Calculated properties

Task: estimate the HSE06 result for SrCdAsF (P4/nmm).
Answer: valence band complexity factor N$_{v}$*K* from HSE06 3.0, smallest principal hole effective mass (HSE06) 0.38 m_0, min[E$_{VB1}$(k) − E$_{VB2}$(k)] for the top two valence bands near the VBM (HSE06) 0.18 eV, assured p-type complexity factor at the HSE06 level 2.7 and assured HSE06 hole DOS effective mass 1.06 m_0

Q: What does HSE06 give for Sr$_{5}$Cd$_{3}$Sb$_{3}$F$_{7}$ (P4/nmm)?
A: The valence band complexity factor N$_{v}$*K* from HSE06 is 2.8, the smallest principal hole effective mass (HSE06) is 0.25 m_0, the min[E$_{VB1}$(k) − E$_{VB2}$(k)] for the top two valence bands near the VBM (HSE06) is 0.00 eV, the assured p-type complexity factor at the HSE06 level is 2.8 and the assured HSE06 hole DOS effective mass is 0.73 m_0.